Calculated properties

When C16H14Cl2CuN4S2 (#14) is calculated with r2SCAN+rVV10, the band-gap shift per unit pressure is -30.8 meV/GPa, the theoretical change in band gap per unit volumetric strain is 0.46 eV, the theoretical a_V (lowest direct gap) is 0.92 eV and the incompressibility K is 15.1 GPa. We ran hybrid DFT (HSE06) on C30H48O (#1) and found that its theoretical energy gap is 5.06 eV. When ordered SrAu3In0.5Al0.5 (#12) is calculated with DFT (r2SCAN), the bulk resistivity times mean free path along the axis where the product is largest is 30.9 ×10⁻¹⁶ Ω m². When LuOCl (#166) is calculated with r2SCAN+rVV10, the ΔE(VB1–VB2) is 0.27 eV.